Simulation summary

ZnO (zinc oxide), Ni<sub>i</sub>, charge +2, 2 unpaired electrons | PBEsol | on-site force constant of Ni (softest direction): 8.8 eV/Å² | on-site force constant of Ni (intermediate direction): 12.9 eV/Å² | on-site force constant of Ni (stiffest direction): 12.9 eV/Å²
hydroxylated α-Al<sub>2</sub>O<sub>3</sub>(0001) (15.3 bridging OH/nm²), band of the antisymmetric deformation of CH3 bonded to O (mixed with the umbrella of CH3 bonded to O; 4 modes per cell) at the reacting site after the step O-H* + SiPh(OMe)3 → O-SiPh(OMe)2* + MeOH, 1.4 nm² cell | PBEsol (remark: not checked against measurements; the product may have lower forms; rough, from few k-points) | infrared intensity (per cell, summed over both in-plane directions): 21 km/mol
ZnInGaO<sub>4</sub> (indium gallium zinc oxide) (R3m), Sb<sub>Zn</sub>, ordered model, charge +2, 1 unpaired electron, no free-carrier scattering, 1e20 defects/cm³ | r²SCAN + T-matrix and Boltzmann transport (remark: this method missed its lab check on dopants that give free carriers; the defect's scattering is probably a little low; leaves out scattering by the defect's spin or reorientation; the real, disordered material conducts heat much less well) | mean phonon-defect scattering rate from the force-constant change alone (0.5 THz): 0.54 ns⁻¹ | mean phonon-defect scattering rate from the force-constant change alone (1 THz): 15 ns⁻¹ | mean phonon-defect scattering rate from the force-constant change alone (1.5 THz): 210 ns⁻¹ | mean phonon-defect scattering rate from the force-constant change alone (2 THz): 220 ns⁻¹ | mean phonon-defect scattering rate from the force-constant change alone (3 THz): 70 ns⁻¹ | mean phonon-defect scattering rate from the force-constant change alone (4 THz): 64 ns⁻¹
clean W(110), N atom (bonded to 2 C and Hf; one of 2 alike) of intact adsorbed HfCp(NMe2)3, coverage 0.88 per nm² | PBEsol ΔSCF on r²SCAN+rVV10 geometries (remark: not checked against measurements; partly dissociated, with a bond stretched by over 18%) | core-level N 1s binding-energy shift (relative to N bonded to 2 C and Hf in gaseous HfCp(NMe2)3, a mean over 3 such atoms, after adding the adsorbate-free surface's work function): -0.21 eV
Bi located at the Σ5 (001) twist grain boundary of fcc Cu, substituting for Cu 1.1 Å from the boundary plane, one solute atom per 0.64 nm² | r²SCAN (remark: this method missed its lab check) | segregation energy from a substitutional site in bulk Cu (negative if bound): -0.93 eV
β-silicon nitride, Rh<sub>Si</sub>, charge 0, spin 1/2, about Cs symmetry, nucleus: Rh with 4 N at 1.84 to 2.00 Å, part of the defect and with the most spin | DD-PBE0 on HSE06 geometries (remark: transition-metal guests' couplings missed their lab check; the orbital term is left out, and may be large) | isotropic ¹⁰³Rh hyperfine coupling a: 33.4 MHz | axial ¹⁰³Rh hyperfine coupling b (A∥ = a + 2b): 16.7 MHz
the gas-phase dissociation Si(NMe2)2(OH) → Si(NMe2)(OH) + NMe2 | CCSD(T)//ωB97X-D3(BJ) (remark: not checked against measurements) | bond dissociation energy at 0 K: 1.88 eV
water-induced Si–O bond scission in aqueous Si(OSiH<sub>3</sub>)(OH)<sub>2</sub>-OSiH<sub>3</sub> (a molecular model of SiO<sub>2</sub>), 6 further explicit waters, in pure water, associative path | ωB97M-V/C-PCM//B3LYP-D4 (remark: this method missed its lab check; in ωB97M-V/SMD it lies below a neighboring minimum, so is no barrier from that side) | Gibbs energy of the first transition state relative to the separated reactants (Si-O forms and H transfer, 25 °C): 81.6 kJ/mol | Gibbs energy of the third transition state relative to the separated reactants (Si-O breaks, 25 °C): 71.7 kJ/mol
monoclinic hafnium oxide, Sn<sub>Hf</sub>–Va<sub>O</sub> center, charge -2, on the O site with 3 Hf at 2.04 to 2.14 Å | r²SCAN (remark: the vacancy's electrons may be shared out unevenly) | Bader charge of O (mean over 2 atoms 3.0 Å from the defect's centre): -1.31 e | Bader charge of O (mean over 2 atoms 3.2 Å from the defect's centre): -1.38 e | Bader charge of O (mean over 2 atoms 3.6 Å from the defect's centre): -1.32 e | Bader charge of O (one atom 3.8 Å from the defect's centre): -1.36 e | Bader charge of Hf (one atom 3.8 Å from the defect's centre): 2.61 e | Bader charge of Hf (one atom 4.0 Å from the defect's centre): 2.64 e
α-cristobalite SiO<sub>2</sub>(101) with a single-silanol density of 4.9 nm⁻², band of the Si-O stretch of OH bonded to Si (the lower in wavenumber of 2 such; one mode per cell) at the reacting site after the step O-SiMe3* + ZrCp(NMe2)3 → O-Zr(C5H5)(NMe2)2* + SiMe3(NMe2) (earlier: SiMe3(NMe2) binds at O-H and loses NMe2 as HNMe2), 1.6 nm² cell | r²SCAN+rVV10 (remark: not checked against measurements; the product may have lower forms) | infrared intensity (per cell, field normal to the surface): 30 km/mol
NbB2 (P6/mmm), Au migration by the vacancy mechanism, on Nb's site, paired with a vacancy of Nb | RPBE on r²SCAN geometries (remark: the same calculation in r2SCAN missed its lab check) | activation energy of diffusion at a fixed vacancy concentration: 4.63 eV
hexagonal La2O3 (P-3m1), Be migration by the vacancy mechanism, path: the lowest for long-range travel within one plane, on La's site, paired with a vacancy of La, charge -4 | HSE06 (remark: the pair may not be bound; not checked against measurements) | migration barrier: 0.69 eV
GaSb (gallium antimonide) (F-43m), H_i at the Ga-terminated core of the 30° Shockley partial, Burgers vector 1/6⟨112⟩, line along ⟨110⟩, glide plane (111), core structure: glide set, with its core atoms paired along the line, one defect per 17.3 Å of line | r²SCAN | distance from H to its nearest atom (in the bulk, charge +1): 1.77 Å | Löwdin charge of H (in the bulk, charge +1): -0.09 e
Al1 Pt1 (P2<sub>1</sub>3), unsupported (100) film with a thickness of 4.88 nm, made, 40 atomic layers, both faces Al/Pt-terminated and cut 0.92 Å above the next Al/Pt layer, 300 K, current along the more conductive in-plane <100> axis | r²SCAN (remark: not checked against measurements) | ballistic conductance per width (Fermi level shifted by -0.2 eV): 18.9 G₀/nm | ballistic conductance per width (Fermi level shifted by -0.1 eV): 13.6 G₀/nm | ballistic conductance per width (Fermi level shifted by +0.1 eV): 10.2 G₀/nm | ballistic conductance per width (Fermi level shifted by +0.2 eV): 11.0 G₀/nm
4H-silicon carbide, Mg<sub>Si</sub>–S<sub>C</sub> center, 4H polytype, charge +1, spin 1/2, on the quasi-cubic site of C and the quasi-cubic site of Si, about C1 symmetry, nucleus: C with 3 Si at 1.85 to 1.87 Å and 1 Mg at 2.10 Å, with the most spin | HSE06 | isotropic ¹³C hyperfine coupling a: 43.0 MHz | axial ¹³C hyperfine coupling b (A∥ = a + 2b): 44.8 MHz | net spin on the atom (in its Voronoi cell): 0.465 electrons | net s spin on the atom (in its PAW sphere): 0.014 electrons | net p spin on the atom (in its PAW sphere): 0.253 electrons
the reaction Cu(dmap)2* → Cu(dmap)* + dmap* on Al-terminated θ-CuAl2(001) precovered with 16.4 H per nm², 1.83 nm² cell, dmap: 1-dimethylamino-2-propoxide | harmonic transition-state theory on rev-vdW-DF2 (remark: this method missed its lab check on clean surfaces' barriers; the surface itself rearranges; the layer rearranges into a higher form than its reference, and a lower one may exist; may include a further rebuilding of the surface; may be too fast, as any rise to the separated fragments isn't counted) | log10 of the reaction probability per collision from the gas (300 °C, if the layer doesn't block it): 0.0
AlH(CH<sub>3</sub>)<sub>2</sub>Cl* → AlH(CH<sub>3</sub>)<sub>2</sub>* + Cl* on η2-CuAl(001) (Al/Cu-terminated, axis convention b < c < a) | harmonic transition-state theory on rev-vdW-DF2 (remark: this method missed its lab check on barriers) | log10 of the forward rate constant in s⁻¹ (200 °C): 8.9 | log10 of the forward rate constant in s⁻¹ (300 °C): 9.3 | log10 of the forward rate constant in s⁻¹ (400 °C): 9.6 | log10 of the backward rate constant in s⁻¹ (300 °C, per site at unit coverages): 9.5
the reaction H2* → 2 H* on Si-terminated NiSi2(111) precovered with 13.0 Ni per nm², 1.15 nm² cell | r²SCAN+rVV10//rev-vdW-DF2 (remark: not checked against measurements) | reaction energy (each species adsorbed separately): 0.13 eV
TiC (titanium carbide) (Fm-3m), Li diffusion via vacancies, on Ti's site, paired with a vacancy of Ti | r²SCAN | Bader charge of Li (in the lowest state): 0.86 e | magnetic moment of Li (in the lowest state): 0 μB | relaxation volume (in the lowest state): -0.2 Å³ | shortest Li-C distance (in the lowest state): 2.13 Å
zinc-blende GaP (F-43m), N on P's site next to O on P's site, charge 0, Cs symmetry | r²SCAN | mean distance from O to 3 Ga neighbours (for the defect's O, 64-site cell, one k-point): 2.004 Å | mean distance from N to 4 Ga neighbours (for the defect's N, 64-site cell, one k-point): 2.049 Å | net spin moment: 1 μB
MgF<sub>2</sub> (110) surface, reaction Mg* + 2 F* + 2 SiI4(g) → Mg vacancy + MgI2(g) + 2 SiFI3(g) at a top Mg atom (originally bonded to 5 F), 1.58 nm² cell | RPBE//r²SCAN+rVV10 (remark: r2SCAN+rVV10 missed its lab check on which materials etch) | overall reaction energy per atom removed: 2.93 eV
bare Mo(110), surface Mo atom (bonded to 10 Mo, and to N and C of the adsorbate; 0.1 Å above the adsorbate-free surface's top heavy atom) beside reacted SiH2(NEt2)2 (split into C8H21N2Si (on Mo) and H (on Mo)), coverage 0.65 per nm² | r²SCAN+rVV10 (remark: other products may be lower) | shortest bond length Mo-Mo: 2.68 Å | longest bond length Mo-Mo: 3.18 Å | bond length Mo-N (to the adsorbate): 2.22 Å | bond length Mo-C (to the adsorbate): 2.53 Å
CuAu-type InGaAs<sub>2</sub>, Nb<sub>Ga</sub>, an ordered alloy, in its lowest form at each charge | HSE06 (remark: not checked against measurements) | transition level above valence band (+1/0): 0.40 eV | pressure coefficient of the transition level's height above the valence band (+1/0): -2 meV/GPa | pressure coefficient of the transition level's depth below the conduction band (+1/0): 106 meV/GPa
reaction SiF(CH<sub>3</sub>)<sub>2</sub>(N(CH<sub>3</sub>)<sub>2</sub>)(g) + HF(g) → SiF<sub>2</sub>(CH<sub>3</sub>)(N(CH<sub>3</sub>)<sub>2</sub>)(g) + CH<sub>4</sub>(g) | transition-state theory with Eckart tunneling on PW6B95-D3(BJ)//ωB97X-D3(BJ) (remark: the same calculation in ωB97M-V missed its lab check on rates) | log10 of the rate constant in cm³ molecule⁻¹ s⁻¹ (100 °C, high-pressure limit): -30.1 | log10 of the rate constant in cm³ molecule⁻¹ s⁻¹ (200 °C, high-pressure limit): -26.6 | log10 of the rate constant in cm³ molecule⁻¹ s⁻¹ (300 °C, high-pressure limit): -24.3 | log10 of the rate constant in cm³ molecule⁻¹ s⁻¹ (400 °C, high-pressure limit): -22.7
rocksalt lead selenide (Fm-3m), Cu<sub>i</sub> | r²SCAN+rVV10 with HSE06 band edges (remark: a lower state may be missing; this method missed its lab check) | highest stable charge: 1 e | lowest stable charge: 0.00 e
Pd<sub>2</sub>Si (palladium silicide) (P-62m), Fe2P-type structure, in tension along [2-1-10], other stresses relaxed | r²SCAN | distance between the Pd-Si neighbours that the load stretches most (at 0% tensile strain): 2.548 Å | distance between the Pd-Si neighbours that the load stretches most (at 1% tensile strain): 2.577 Å | distance between the Pd-Si neighbours that the load stretches most (at 2.5% tensile strain): 2.625 Å | distance between the Pd-Si neighbours that the load stretches most (at 5% tensile strain): 2.707 Å | distance between the Pd-Si neighbours that the load stretches most (at 7.5% tensile strain): 2.787 Å | distance between the Pd-Si neighbours that the load stretches most (at 10% tensile strain): 2.869 Å
clean Ru(0001), one impact of a neutral 35 eV Ar atom, incident along the normal, on a line that passes 0.77 Å from Ru at the top and 1.30 Å from Ru 2.0 Å below the top, slab at 0 K, depths below the host's highest atom, negative above it | r²SCAN molecular dynamics (remark: one trajectory, not a mean) | kinetic energy of the slab (at 1 fs): 0.00 eV | kinetic energy of the slab (at 6 fs): 0.00 eV | kinetic energy of the slab (at 11 fs): 0.00 eV | kinetic energy of the slab (at 16 fs): 0.00 eV | kinetic energy of the slab (at 21.4 fs): 0.33 eV | kinetic energy of the slab (at 25.3 fs): 4.17 eV
a-Ga-Zn-O (cation ratio Ga:Zn = 2:1), O atom (neighbours Ga at 1.84 Å (which has 4 O), Ga at 1.88 Å (3 O), Zn at 1.94 Å (4 O); 2.94 Å from the defect) at an O vacancy (charge 0; the missing O was bonded to 3 Ga; nearest metals Ga at 1.4 Å, Ga at 1.9 Å, Ga at 2.7 Å, Zn at 3.2 Å and Ga at 3.5 Å) | HSE06 ΔSCF on r²SCAN geometries (remark: not checked against measurements; a learned potential made the glass) | core-level O 1s binding-energy shift (relative to its element's mean in the defect-free film): -0.80 eV
α-PdCl2(110), reaction Pd* + 2 Cl* + 2 CH3CN(g) → Pd vacancy + PdCl2(CH3CN)2(g) at a top Pd atom (originally bonded to 4 Cl), 1.55 nm² cell | r²SCAN+rVV10 (remark: not checked against measurements) | overall reaction energy per atom removed: 2.39 eV
the product complex of the gas-phase ligand exchange Al(C2H5)(CH3)2 + Zn(C2H5)2 → Al(C2H5)2(CH3) + Zn(C2H5)(CH3), singlet | r²SCAN-D4//ωB97X-D3(BJ) (remark: not checked against measurements) | enthalpy at 298 K relative to the separated reactants: -57.9 kJ/mol
reaction Ru(C6H6)(chd)* → Ru(cyclo[CCHCHCHCHCH])(chd)* + H* on Al-terminated RuAl(100) precovered with 22.3 Ru per nm², 1.61 nm² cell, chd: 1,3-cyclohexadiene | rev-vdW-DF2 (remark: this method missed its lab check on clean surfaces' barriers; the surface itself rearranges; an adsorbate's ring lies on the surface, and has nearly left its metal; it may split as it lands; the barrier may be far too high, as the path may not begin at the reactant's lowest pose; the program warned about an electronic state; the search may have missed a lower arrangement of the layer; a lower path, on which other bonds change too, may exist; the barrier may be too low, as DFT didn't follow the whole path) | activation barrier from the adsorbed reactant: 1.53 eV
pristine GaN (10-10) facet, surface N atom (bonded to 3 Ga, and to Si of the adsorbate; 0.1 Å above the adsorbate-free surface's top heavy atom) beside reacted SiHMe3 (split into C2H7Si (on N) and CH3 (on Ga)), coverage 1.01 per nm² | PBEsol ΔSCF on r²SCAN+rVV10 geometries (remark: its lab check passed, but had no case like this; other products may be lower) | core-level N 1s binding energy (from the vacuum level of the adsorbate-free surface, calibrated to one measured line): 402.58 eV | core-level N 1s binding-energy shift (relative to the substrate's own line): 0.50 eV